Simulation summary

crystal  space group  theory  theoretical E_gap [eV]
Br2ClFK4  Imma  hybrid DFT (HSE06)  5.45
Mn2Fe4Ge2C  Fmmm  hybrid DFT (HSE06)  0.00
Na3AcO3  Pm-3m  hybrid DFT (HSE06)  1.72
Na2PdS2  Cmc21  hybrid DFT (HSE06)  2.03
Ca2MnPd3Sb4  P-4m2  hybrid DFT (HSE06)  0.00
Br5Cs3Mn  I4/mcm  hybrid DFT (HSE06)  4.94
NiPSe  P213  DFT (r2SCAN)  0.00
AcCa2S6U  R3  hybrid DFT (HSE06)  2.76